Simulation summary

Formula & Space group & Case & Functional & Result \\
\hline
MgSc2Zn & P4mm & (110) surface, 11.1 Å film & r²SCAN & E$_{surf}$ 1.1 J m⁻² \\
rhombohedral Sr$_2$Pt$_6$BP & R$\bar{3}$m, no. 166 & neutral P self-interstitial (P$_{\mathrm{i}}$), 30-atom simulation cell & r²SCAN & largest host-atom relaxation distance 1.002 Å \\
rhombohedral barium nitride hydride (Ba$_2$NH) & R3m, no. 160 & neutral Ba vacancy (V$_{\mathrm{Ba}}$) (site 1 of 2), relative to the pure elements, supercell of 28 atoms & r²SCAN & formation energy 3.8 eV \\
monoclinic calcium metavanadate (CaV$_2$O$_6$) & C2/c, no. 15 & (0 0 1) surface, 8.3 Å thick film & HSE06 & calculated lowest direct band-gap energy E$_{dir}$ 4.294 eV \\